Computed values

(111) face of bare iridium, ordered monolayer of the amine C6H7N (R-NH2 → RNH2*, R = phenyl), coverage 4.49 molecules nm⁻², 2 per surface cell by r²SCAN+rVV10 on rev-vdW-DF2 geometries (remark: not checked against measurements; a thicker slab probably binds a little more strongly; not every molecule is bonded to the surface) => grafting energy per molecule from the vapour onto the ungrafted surface (favourable when negative) -1.29 eV
amorphous indium gallium oxide with an atomic In:Ga ratio of 1:5, O atom (bonded to 1 In and 2 Ga at 1.88 to 2.10 Å), defect-free, melt-quenched sample 3 by HSE06 on r²SCAN geometries (remark: such values missed their lab check; a learned potential made the glass) => C_Q (e²qQ/h) of ¹⁷O 6.95 MHz
clean AlN(10-10) slab, surface Al atom (bonded to 3 N, and to N of the adsorbate; 0.1 Å above the adsorbate-free surface's top heavy atom; Al-N 1.81 to 1.93 Å, Al-adsorbate N 1.93 Å) beside reacted Sn(NMe2)4 (split into C4H12N2Sn (on Al and N), C2H6N (on Al and N) and C2H6N (on Al)), surface coverage 0.59 nm⁻² by HSE06 ΔSCF on r²SCAN+rVV10 geometries (remark: its lab check passed, but had no case like this; its calibration, in a metal, may not carry over; other products may be lower) => Al 2p3/2 BE (vs. E_vac of the adsorbate-free surface, one-point calibration to experiment) 77.14 eV
oxidative-addition channel of the gas-phase Rh(acac)(CO) + HF reaction leading to RhH(acac)F(CO), acac: acetylacetonate by transition-state theory with Eckart tunneling on ωB97M-V//ωB97X-D3(BJ) (remark: this method missed its lab check on rates; may be far slower at low pressure) => log10 of the high-pressure-limit rate constant (cm³ molecule⁻¹ s⁻¹) at 100 °C -15.8, log10 of the high-pressure-limit rate constant (cm³ molecule⁻¹ s⁻¹) at 200 °C -15.3, log10 of the high-pressure-limit rate constant (cm³ molecule⁻¹ s⁻¹) at 300 °C -14.9, log10 of the high-pressure-limit rate constant (cm³ molecule⁻¹ s⁻¹) at 400 °C -14.6
amorphous indium gallium oxide with an atomic In:Ga ratio of 1:2, O atom (neighbours Ga at 1.87 Å (which has 4 O), Ga at 2.02 Å (3 O), In at 2.10 Å (5 O), In at 2.34 Å (6 O); 2.65 Å from the defect) at an O vacancy holding two H (charge 0; as two H on metals; the missing O was bonded to 2 Ga; nearest metals Ga at 1.7 Å, Ga at 1.9 Å, Ga at 2.6 Å, In at 3.4 Å and In at 3.5 Å) by HSE06 on r²SCAN geometries (remark: such values missed their lab check; a learned potential made the glass; includes a lasting rearrangement of the glass) => C_Q (e²qQ/h) of ¹⁷O 3.26 MHz, electric-field-gradient (EFG) asymmetry η 0.59
amorphous gallium zinc oxide with an atomic Ga:Zn ratio of 1:1, Zn atom (bonded to 5 O; 3.14 Å from the defect) at interstitial H (charge +1; as a hydroxyl; nearest metals Ga at 2.3 Å, Zn at 2.4 Å, Zn at 2.5 Å, Ga at 2.7 Å and Ga at 2.8 Å) by LAK on r²SCAN geometries (remark: such values missed their lab check; a learned potential made the glass) => C_Q(⁶⁷Zn) 19.4 MHz
H-terminated Ge(111) with one H per top-layer Ge atom, etch step I(g) → I (on its neighbour Ge), with the surface's Ge-Ge parted (the first reaction of I• near the Ge-Ge back bond of (*Ge)GeI3; once the site has reacted with 2 HI), surface area of 1.25 nm² per cell by rev-vdW-DF2//r²SCAN+rVV10 (remark: not checked against measurements; without the halogen atom's spin-orbit coupling) => adsorption energy before reaction (negative if bound) -0.79 eV
β-Si3N4(0001) with a mixed termination of 6.0 NH and 6.0 F per nm², etch step (*N)2SiF2 + CF4(g) → (*N)SiF3 + *N(CF3) (CF4 breaking the Si-N back bond; once the site has reacted with 1 HF; the site also has a dative bond to *NH2), simulation cell of 1.50 nm² by HSE06-D3(BJ)//r²SCAN+rVV10 (remark: not checked against measurements) => reactant adsorption energy (negative if bound) -0.14 eV, reaction energy from separated reactants to product 0.43 eV
zinc-blende SiGe (F-43m), Nb on Si's site, an ordered alloy, charge -1, spin 1, about Td symmetry, nucleus: Si with 4 Ge at 2.38 to 2.40 Å, 3.96 Å from the atom with the most spin, mean of 12 alike by r²SCAN on HSE06 geometries => local spin population from Voronoi analysis 0.018 electrons
monoclinic hafnia (P2_1/c), complex formed by substitutional Nb on the Hf site and substitutional La on the Hf site, charge -1, spin 1/2, about C1 symmetry, nucleus: O with 1 Nb at 2.04 Å and 2 Hf at 2.07 to 2.12 Å, 2.04 Å from the atom with the most spin by DD-PBE0 on HSE06 geometries => ¹⁷O isotropic hyperfine coupling constant 3.17 MHz, A_dip(¹⁷O) (A∥ = A_iso + 2A_dip) -3.89 MHz, local spin population from Voronoi analysis 0.033 electrons
amorphous In-Ga-Zn oxide (In:Ga:Zn = 2:1:1), In atom (bonded to 6 O; 3.57 Å from the defect) at interstitial H (charge -1; as H on metal; nearest metals Ga at 1.6 Å, In at 2.6 Å, Ga at 2.7 Å, Zn at 2.7 Å and Ga at 2.8 Å) by HSE06 on r²SCAN geometries (remark: such values missed their lab check, which had only other elements; a learned potential made the glass; usually not the lowest form at this charge) => ¹¹⁵In quadrupolar coupling constant C_Q 179 MHz
MgO (Fm-3m), Cr on Mg's site, charge +2, spin 1, about C2h symmetry, nucleus: Cr with 6 O at 1.92 to 1.99 Å, part of the defect and with the most spin by PBEsol on HSE06 geometries (remark: transition-metal guests' couplings missed their lab check; the orbital term is left out, and may be large) => Fermi contact hyperfine coupling of ⁵³Cr 27.7 MHz, ⁵³Cr dipolar hyperfine coupling A_dip (A∥ = A_iso + 2A_dip) -12.4 MHz